Computed values

[r²SCAN+rVV10 with HSE06 band edges] Cu3Au(111) coating on ZrO2-terminated BaZrO3(001): electron Schottky barrier = 1.59 eV
[r²SCAN+rVV10] K(110) coating on LaScO3(100) (remark: this method failed a lab check: a work of adhesion's change between two substrates): W_sep = 0.48 J/m^2, W_adh (upper limit 2 × metal surface energy) = 0.26 J/m^2, Young contact angle θY = 0 deg
[r²SCAN+rVV10] Cu3Au(111) coating on SnO2-terminated BaSnO3(001): vertical distance across the interface = 2.07 Å
[r²SCAN with HSE06 band edges] MgIr2 on Si(100) (remark: this method failed its lab check): electron Schottky barrier = 0.60 eV, hole Schottky barrier = 0.52 eV
[r2SCAN] P-for-Si substitution at the TiSi2(010)/Si(001) interface, TiSi2 in the C54 phase, 1.35×10¹⁴ cm⁻² (remark: a nearly equal site gives another shift; the contact is strongly strained; the reference site may not be converged; an idealized interface; this method failed its lab check): energy of segregation from the silicon interior to the interface = -0.94 eV, segregation energy E_seg referenced to C54-TiSi2 bulk (negative = favors interface) = -0.16 eV, ΔE_part (C54-TiSi2 − Si) = -0.78 eV
[r²SCAN+rVV10] hexagonal LaSeF(10-10) on top of cubic CdF2(110): W_sep = 0.75 J/m^2, shortest nearest-neighbor distance across the interface = 2.12 Å, interface dipole barrier = 0.97 eV
[r2SCAN] crystalline CdW/a-Al2O3 stack, interfacial oxygen 7 nm⁻² (remark: a learned potential made the glass; this method failed its lab check): gate electrode EWF = 4.856 eV
[r²SCAN+rVV10 with HSE06 band edges] orthorhombic In4Te3(010) contacted by hexagonal Zn(0001) (remark: this method failed a lab check: a barrier's change between two metals on one substrate): electron Schottky barrier = 0.08 eV, hole Schottky barrier = 0.38 eV
[r²SCAN with HSE06 band edges] Ni2Si on c-BN(110) (remark: this method failed its lab check): electron Schottky barrier = 2.88 eV, hole Schottky barrier = 2.90 eV
[r²SCAN with HSE06 band edges] ScSi on BAs(001) (remark: this method failed a lab check: a barrier's change between two contacts on one III–V crystal; this method failed a lab check: a barrier's change between two nitrides or other such compounds on Si or Ge): electron Schottky barrier = 1.08 eV, hole Schottky barrier = 0.68 eV
[r²SCAN+rVV10 with HSE06 band edges] ferroelectric orthorhombic HfO2(210) contacted by delafossite PtCoO2(0001) (remark: this method failed a lab check: a barrier's change between two metals on one substrate): electron Schottky barrier = 2.53 eV, hole Schottky barrier = 3.51 eV
[r2SCAN] amorphous P0.8Y0.2O2.3 on 3C-SiC (remark: a learned potential made the glass; this method failed its lab check): mass density of the insulator = 2.424 g/cm^3, ε∞ of the gate dielectric = 2.179